DFT results

formula, space group, system, functional, calculated bandgap energy [eV]
NiYSiN, P4/nmm, -, HSE06, 0.00
ordered W₀.₅Mo₀.₅Si(110) surface, P4mm, 8.9 Å film, optB86b-vdW, 0.00
Sr-Pt-Sn compound Sr₂PtSn₆, P-3m1, "(10-10) surface plane, 11.6 Å film", v2-sregTM, 0.00
TaMo₃Se₈ (tantalum molybdenum selenide), Pm, "two-dimensional (2D) nanosheet, 2 layers", HSE06, 0.00
CaAl₂Se₄ (calcium aluminum selenide), I422, "(100) surface plane, 7.4 Å film", HISS, 4.27
Fe₂Co₂Ge (iron cobalt germanide), R-3m, "(0001) surface plane, 12.4 Å film", PBEsol, 0.00
Cd5SSe3Te, R3m, "(11-20) surface, 8.6 Å film", PBEsol+D3, 1.49
CoZn₃Te₄O₁₂, P-1, -, PBEsol+DMFT, 3.79